K2CuP (Cmcm, No. 63), Ag on the Cu site (Ag_Cu), 1 out of 8 / PET-OMat-S (machine-learned potential) / ΔE_sub: -0.02 eV
Mg15Co (P-6m2), Zn substituting for Mg (site 5 of 5), 1 in 45 / MACE-MPA-0 (machine-learned potential) / ΔE_sub: -0.11 eV
TiMoS2Te2 (P-6m2, No. 187), Sc on the Mo site (Sc_Mo), 1 out of 4 / MACE-MPA-0 (machine-learned potential) (remark: doubtful: it includes the strain energy of another functional's geometry) / ΔE_sub: -1.53 eV
Ge4S2SeTe (Cc, No. 9), I on the Te site (I_Te), 1 out of 4 / LDA (remark: doubtful: it includes the strain energy of another functional's geometry) / ΔE_sub: -0.12 eV